BaSbF5 (Pbcm, no. 57), conduction-band electrons
functional: r2SCAN + spin-orbit coupling
Seebeck coefficient at 600 K (doping 1e+18 per cm³): -607 μV/K
Seebeck coefficient at 600 K (doping 1e+19 per cm³): -411 μV/K
Seebeck coefficient at 600 K (doping 1e+20 per cm³): -232 μV/K
Seebeck coefficient at 600 K (doping 1e+21 per cm³): -86 μV/K

cubic potassium silicofluoride (Fm-3m, no. 225), conduction-band electrons
functional: r2SCAN + spin-orbit coupling
Seebeck coefficient at 900 K (doping 1e+18 per cm³): -563 μV/K
Seebeck coefficient at 900 K (doping 1e+19 per cm³): -366 μV/K
Seebeck coefficient at 900 K (doping 1e+20 per cm³): -179 μV/K

cubic perovskite TlCoF3
functional: r2SCAN+U and HSE06
electronic permittivity: 3.18
ionic permittivity: 12.0
refractive index: 1.78
birefringence: 0.000
reflectance below the gap: 0.079
electronic polarisability: 7.11 Å³ per formula unit

Cs2HfGe3O9 (P63/m)
functional: r²SCAN
rms displacement at 298 K (Cs, c): 0.124 Å
rms displacement at 298 K (Cs, perpendicular to c): 0.127 Å
rms displacement at 298 K (Hf, c): 0.064 Å
rms displacement at 298 K (Hf, perpendicular to c): 0.076 Å
rms displacement at 298 K (Ge, c): 0.077 Å
rms displacement at 298 K (Ge, perpendicular to c): 0.073 Å